Computed values

Sr2IrPdO6 (space group P-1), neutral Li_{i} center, 30-atom cell by DFT (r2SCAN) -> maximum host-atom displacement Δr_max 0.172 Å